DFT results

orthorhombic AlCe₃S₆ (space group Cmc2₁, No. 36) / r²SCAN / spin splitting between the valence band edges: 1.54 eV / width of the fully spin-polarized energy window above the CBM: 0.40 eV
monoclinic Y₈As₃Se₄ (space group C2/m, No. 12) / r2SCAN+rVV10 / average volume of yttrium atoms by Bader partitioning: 18.5 Å³ / average volume of arsenic atoms by Bader partitioning: 33.8 Å³ / average volume of selenium atoms by Bader partitioning: 31.5 Å³
rhombohedral ZnNi₂Sr (space group R3m, No. 160) / r²SCAN / average volume per atom: 19.3 Å3/atom
tetragonal Pt₆WMg (space group P4/mmm, No. 123) / r²SCAN / ρλ product along the least favorable axis: 38.2 ×10⁻¹⁶ Ω m²
monoclinic Mg₂Sr₂As₃ (space group C2/m, No. 12) / r2SCAN+rVV10 / formation energy from the elements: -1.17 eV per atom
MgTiSn(PO4)3 (space group R3c) / r2SCAN+U / formation energy from the elements: -2.63 eV per atom
tetragonal La₅Sb₄As (space group I4/mmm, No. 139) / r2SCAN+rVV10 / density of states at the Fermi energy: 0.070 per eV per atom
tetragonal Ga₂AgY₂ (space group P4/mbm, No. 127) / r²SCAN / average volume of yttrium atoms by Bader partitioning: 17.1 Å³ / average volume of silver atoms by Bader partitioning: 27.3 Å³ / average volume of gallium atoms by Bader partitioning: 24.1 Å³